Calculated properties

process AsH(SiH3)(g) + e⁻ → As(SiH3)⁺(g, rearranged) + H(g) + 2e⁻; ωB97M-V//ωB97X-D3(BJ) (remark: not checked against measurements); thermodynamic energy threshold E_thr at 0 K 11.14 eV
TiN (100) surface, bare before adsorption, with 16.8 × 10¹⁴ Cl atoms/cm² adsorbed, 0.71 nm² cell; r²SCAN+rVV10 (remark: a rebuilt layer, which a real surface needn't reach; the slab may be too thin); mean QTAIM (Bader) atomic charge in the starting surface, surface Ti subsequently bonded to 1 added Cl 1.84 e; post-modification mean Bader charge of surface Ti bound to 1 added Cl 2.06 e; average initial length of the Ti–N back bonds left unbroken by the modification, for surface Ti atoms that bond to 1 added Cl 2.092 Å; mean bond distance from surface Ti carrying 1 added Cl to its back-bonded N neighbors, intact bonds, after modification 2.113 Å
InGaZnO4 (amorphous, quench rate = 270 K/ps), Zn atom (bonded to 4 O; to 5 O without the defect; 2.27 Å from the defect) at an O vacancy holding two H (charge +2; as one H on metal and a hydroxyl; the missing O was bonded to 1 In, 1 Ga and 2 Zn; nearest metals Ga at 1.8 Å, Zn at 2.1 Å, In at 2.3 Å, Zn at 2.5 Å and Zn at 3.3 Å); HSE06 on r²SCAN geometries (remark: such values missed their lab check; a learned potential made the glass); ⁶⁷Zn quadrupolar coupling constant C_Q -25.0 MHz
gas-phase dissociation MgH(OiPr)⁺ → MgH + OiPr⁺ (rearranged); ωB97M-V//ωB97X-D3(BJ) (remark: not checked against measurements); ΔE_diss(0 K) 0.98 eV
gas-phase ion-pair formation e⁻ + GeCp(OH) → GeCp⁺ + OH⁻ + e⁻; r²SCAN-D4//ωB97X-D3(BJ) (remark: not checked against measurements); thermodynamic energy threshold E_thr at 0 K 7.77 eV
PtO adsorbed on Pt(111); r²SCAN+rVV10//rev-vdW-DF2 (remark: the same calculation in rev-vdW-DF2 missed its lab check on binding energies); adsorption free energy in the harmonic approximation at 200 °C and 10 Pa -2.96 eV; adsorption free energy in the harmonic approximation at 300 °C and 10 Pa -2.70 eV; adsorption free energy in the harmonic approximation at 400 °C and 10 Pa -2.45 eV
initially bare Cu(111), after adsorbing 1.5 I per nm², reaction HI(g) → I(surface) + 1/2 H2(g), 0.66 nm² cell; r²SCAN+rVV10 (remark: this method missed its lab check); mean ΔE_rxn from zero up to this coverage -2.00 eV
V_O with added F near the a-SiO2/a-InGaZnO4 interface, 6.4 Å into the amorphous InGaZnO4 from interface 1; HSE06 (remark: one site in one model; a nearby site is lower; a lower state of another sort isn't counted; a lower structure may be missing; not checked against measurements); E_b (positive if bound) vs. interstitial F 5.1 Å into amorphous InGaZnO4, E_F at the valence band maximum of amorphous InGaZnO4 -0.85 eV; F binding energy relative to interstitial F 5.1 Å into a-InGaZnO4, positive if bound, E_F at midgap of a-InGaZnO4 1.77 eV; binding energy relative to interstitial F 5.1 Å into amorphous InGaZnO4, bound positive, Fermi level at the amorphous InGaZnO4 conduction band edge 2.18 eV
Sc3As2 (space group Pnma), r2SCAN structure, axes b < a < c; r²SCAN + SOC + Boltzmann transport with a constant relaxation time (remark: the same calculation in r2SCAN missed its lab check on Hall coefficients for a constant mean free path; the mean Hall coefficient's sign depends on the scattering that is assumed; so anisotropic that a polycrystal's value can lie far from the mean); low-field ordinary Hall constant at 295 K for a field applied along the a direction (positive if hole-like) -1.23 ×10⁻¹⁰ m³/C; ordinary R_H at 295 K (H ∥ b, low-field limit, negative if electron-like) 16.5 ×10⁻¹⁰ m³/C; initial slope dρ_H/dB of the ordinary Hall resistivity at 295 K for B ∥ c (negative if electron-like) -0.402 ×10⁻¹⁰ m³/C; ordinary ⟨R_H⟩ (295 K, B → 0, orientation average) 4.94 ×10⁻¹⁰ m³/C
isolated neutral Mg–V diatomic system, lowest electronic state found, positive if the V end is positive; scalar-relativistic r²SCAN; dipole moment at a separation of 1 Å 1.17 D; dipole moment at a separation of 1.1 Å 2.74 D; dipole moment at a separation of 1.2 Å 3.75 D; dipole moment at a separation of 1.3 Å 3.88 D; dipole moment at a separation of 1.4 Å 0.65 D; dipole moment at a separation of 1.5 Å 1.06 D
diamond cubic Si (space group Fd-3m), V_Si defect, charge +1, spin 1/2, about D2d symmetry, nucleus: Si with 4 Si at 2.35 to 2.41 Å, 3.95 Å from the atom with the most spin, mean of 4 alike; PBEsol on HSE06 geometries (remark: the ground state is unsure; may not be the lowest state of this charge; not fully relaxed; not the lowest state that a search found; the isotropic part lacks core polarization); Fermi-contact hyperfine coupling a for silicon-29 -4.60 MHz; ²⁹Si dipolar hyperfine coupling T (A∥ = a_iso + 2T) -0.99 MHz
gaseous In(OiPr)2, name: diisopropoxoindium; r²SCAN-D4//ωB97X-D3(BJ) (remark: not checked against measurements; the ion is at best metastable); adiabatic ionisation potential (AIP) 6.91 eV